Calculated properties

InGaZnO$_{4}$ (amorphous, low density, 5.24 g/cm³), O atom (bonded to 1 In, 1 Ga and 1 Zn; 2.94 Å from the defect) at an O vacancy holding one H (charge +1; as H on metal; the missing O was bonded to 1 In, 1 Ga and 1 Zn; nearest metals Zn at 1.9 Å, In at 2.2 Å, Zn at 2.7 Å, Ga at 2.9 Å and In at 3.2 Å) by HSE06 on r²SCAN geometries (remark: such values missed their lab check; a learned potential made the glass) → ¹⁷O QCC (C_Q) 5.95 MHz